[DFT (r2SCAN)] Sc2Hf3N5 (C2/m): shear elastic modulus = 188 GPa, Young's modulus (Y) = 452 GPa
[DFT (r2SCAN)] HfWSi (Pnma, orthorhombic): average volume per atom = 16.4 Å3/atom
[DFT (r2SCAN)] Pt5Cu3 (R-3m), interstitial H (remark: sensitive to the k-mesh): H–host binding energy for a single guest atom = -0.33 eV
[DFT (r2SCAN)] La3Ir2B2N3 (I4/mmm, tetragonal), neutral vacancy on the nitrogen sublattice (VN), at the N-rich extreme: defect formation energy = 2.87 eV
[r²SCAN+rVV10] NdMg5Sb4 (P-3m1): mass density = 4.63 g/cm^3, energy relative to competing phases = 12 meV/atom, electronic density of states at the Fermi level N(E_F) = 0.23 per eV per atom
[hybrid DFT (HSE06)] spinel CdSc2S4: calculated bandgap energy = 1.97 eV; vs experiment: band gap 2.3 eV (spinel)
[HSE06+D3] BaCu2Se2 (Pnma): formation energy per atom = -1.15 eV/atom
[DFT (r2SCAN)] L10 NiPt (P4/mmm), (100) surface: γ_surf = 2.26 J/m²
[DFT (r2SCAN)] Er2CO (C2/c, monoclinic): mass density = 10.31 g/cm^3, energy relative to competing phases = -55 meV/atom
[hybrid DFT (HSE06)] hafnium germanate (HfGeO4) (I4_1/amd, tetragonal): ε(0) = 13.1
[r²SCANh] Ba8Sr8Ti15GeO48 (Imm2, orthorhombic): magnetic moment per atom = 0.00 μB per atom
[hybrid DFT (HSE06)] defect chalcopyrite zinc aluminum telluride: calculated bandgap energy = 2.44 eV